Computed values

| compound | symmetry | system | method | remark | low-T effective defect formation energy, E_f^eff, for the on-stoichiometry crystal [eV] |
|---|---|---|---|---|---|
| NiSi | Pnma, orthorhombic | Ni interstitial | r²SCAN + dilute-defect thermodynamics | not checked against measurements | 1.39 |
| Al₃Hf | I4/mmm, tetragonal | Al monovacancy, Wyckoff position 2b (Al), D0_22 phase | RPBE + dilute-defect thermodynamics | not checked against measurements | 1.91 |
| RhSi | P2₁3, cubic | Rh interstitial | r²SCAN + dilute-defect thermodynamics | not checked against measurements | 4.32 |
| W₅Si₃ | I4/mcm, tetragonal | Si-on-W antisite, the 16k W site | RPBE + dilute-defect thermodynamics | not checked against measurements | 2.12 |
| Al₅Mo | R3̄c, rhombohedral | Mo monovacancy | r²SCAN + dilute-defect thermodynamics | not checked against measurements | 1.26 |
| Zr2Si | I4/mcm | interstitial Zr | PBEsol + dilute-defect thermodynamics | not checked against measurements | 5.96 |
| Ni₂Si | Pnma, orthorhombic | Si-on-Ni antisite, 4c Ni position, closest atom Si at 2.29 Å | r²SCAN + dilute-defect thermodynamics | not checked against measurements | 2.68 |
| Al3Ni | Pnma | Al vacancy, the 8d Al site | RPBE + dilute-defect thermodynamics | not checked against measurements | 1.42 |
| Ti₅Si₃ | P6₃/mcm, hexagonal | Si monovacancy | RPBE + dilute-defect thermodynamics | not checked against measurements; it's magnetic in only some functionals | 1.98 |
| ZrSi | Cmcm, orthorhombic | Si interstitial | r²SCAN + dilute-defect thermodynamics | not checked against measurements | 4.63 |
| ScAl | Pm-3m | Sc vacancy | PBEsol + dilute-defect thermodynamics | not checked against measurements | 0.77 |
| Mo₃Al | Pm3̄n, cubic | Mo interstitial | RPBE + dilute-defect thermodynamics | not checked against measurements; may not be converged with the cell's size | 7.29 |
| Al₅W | P6₃22, hexagonal | W-on-Al antisite, crystallographic position 2d, occupied by Al in the ideal crystal | RPBE + dilute-defect thermodynamics | not checked against measurements | 1.66 |
| MoSi2 | I4/mmm | interstitial Mo | PBEsol + dilute-defect thermodynamics | not checked against measurements; a host atom left its site as it relaxed; may not be converged with the cell's size | 8.80 |
| Al2Lu | Fd-3m | Al on Lu's site | PBEsol + dilute-defect thermodynamics | not checked against measurements | 1.53 |
| TiSi₂ | Cmcm, orthorhombic | Si monovacancy, Si 4c site with nearest-neighbor Si at 2.51 Å | RPBE + dilute-defect thermodynamics | not checked against measurements | 1.05 |
| AuAl | P21/m | Al vacancy, the 2e Al site whose nearest neighbor is Au at 2.61 Å, cell with β = 92° | RPBE + dilute-defect thermodynamics | not checked against measurements | 0.77 |
| Al₆Re | Cmcm, orthorhombic | Al interstitial | RPBE + dilute-defect thermodynamics | not checked against measurements; a host atom left its site as it relaxed | 1.32 |
| Rh₂Si | Pnma, orthorhombic | Si interstitial | RPBE + dilute-defect thermodynamics | not checked against measurements; a host atom left its site as it relaxed; may depend on the cell's size | 3.79 |
| Ru2Si | Pnma | Ru vacancy, the 4c Ru site whose nearest neighbor is Si at 2.45 Å | RPBE + dilute-defect thermodynamics | not checked against measurements | 1.57 |
| Pt₂Al₃ | P3̄m1, trigonal | Al-on-Pt antisite | r²SCAN + dilute-defect thermodynamics | not checked against measurements | 1.85 |
| VSi2 | P6222 | interstitial Si | r²SCAN + dilute-defect thermodynamics | not checked against measurements | 4.63 |
| Pd₂Al₃ | P3̄m1, trigonal | Pd monovacancy | r²SCAN + dilute-defect thermodynamics | not checked against measurements | 1.03 |
| OsAl | Pm-3m | Al vacancy | r²SCAN + dilute-defect thermodynamics | not checked against measurements | 3.53 |